Task: estimate the r2SCAN result for KNa2BN2 [I4/mmm].
Answer: static dielectric constant 8.9

Q: What does r2SCAN give for Na2Be(N3)N [Aea2]?
A: The static dielectric constant is 7.7.

As measured, Zn2SiO4 (willemite, R-3) has a static permittivity of 6.6 (ceramic, microwave frequency).
Q: What does r2SCAN give for Zn2SiO4 [I-42d]?
A: The static dielectric constant is 8.9.

Task: estimate the r2SCAN result for Li2W4O13 [C2].
Answer: static dielectric constant 36.8